DFT results

With vdW-DF-C09, we obtain for the (11-20) surface of HfZrN2 [P-6m2] (4.7 Å film) a workfunction of 3.23 eV.
Calculations on a sheet of SnGeS4 [P2/m] (2 layers) with DFT (LDA) yield a CBM depth below vacuum of 5.92 eV.